DFT results

## Co2WGe3 [P-4m2], on the lattice of Co2WSi3
AM05 results
calculated band gap: 0.00 eV

## Ti3ZrS3Se5 [Cm], at 8 GPa
GFN1-xTB (tight binding) results
remark: doubtful: it relaxed to a cell whose proportions differ from the given one's by over 8%
DOS within ~0.4 eV of E_F: 1.317 states/eV per atom

## MgAg5 [P-62m]
HSE12 results
DOS within ~0.2 eV of E_F: 0.222 states/eV per atom

## Ga6AlP6As [R3m]
DFT-PBEsol results
average volume per atom: 20.5 Å3/atom

## HfZrSi2C4 [P3m1], +4.5% biaxial strain in the (0001) plane
PET-OMAD-S (machine-learned potential) results
average volume per atom: 13.9 Å3/atom

## Ta3Pb3C4Ge2 [Pmm2]
DFT-PBEsol results
density ρ: 9.620 g/cm³
⟨d_NN⟩: 2.259 Å
lattice parameter a: 3.549 Å
b-axis lattice constant: 3.653 Å
c: 18.08 Å
mean radius of the first coordination shell around the tantalum site: 2.250 Å

## VS2 [P42/mnm], +1.12% shear strain between [001] and [110]
DFT (r2SCAN) results
calculated band gap: 0.00 eV

## C10H7N3 [P-1]
r2SCAN+D3(BJ) results
calculated lowest direct band-gap energy E_dir: 2.437 eV

## Zn2SSe [Cm], -0.5% uniaxial strain along [100]
DFT-PBEsol results
calculated band gap: 1.61 eV

## Na2OsCl6 [R-3]
optPBE-vdW results
net magnetic moment μ: 0.22 μ_B/atom

## In2GaP2As [Immm]
TASK results
589 nm reflectivity: 41.08 %
real refractive index (589 nm): 4.176
extinction coefficient at 589 nm: 1.249
real refractive index (193 nm): 0.866
extinction coefficient at 193 nm: 2.180

## Fe7Co [Pmmm]
DFT-PBEsol results
softest optical mode frequency at q = 0 (negative if unstable): 121.6 cm^-1

## Pb4Sn3S2Te5 [Cm]
DFT-PBEsol results
lattice parameter a: 19.21 Å
b-axis lattice constant: 4.403 Å
c: 10.78 Å
density ρ: 7.425 g/cm³
⟨d_NN⟩: 2.997 Å
interaxial angle β in the conventional cell: 112.2 deg

## Ge7S2SeTe4 [R3m], +1.6% biaxial strain in the (0001) plane, other dimensions held
DFT (r2SCAN) results
⟨d_NN⟩: 2.726 Å
minimum first-shell distance around Ge: 2.600 Å
distance from Ge to its farthest first-shell neighbor: 3.315 Å

## Cr3Pt4 [I4/mmm]
DFT (LDA) results
DOS within ~0.2 eV of E_F: 1.038 states/eV per atom

## HfCr3C2N2 [C2/m]
DFT (r2SCAN) results
calculated band gap: 0.00 eV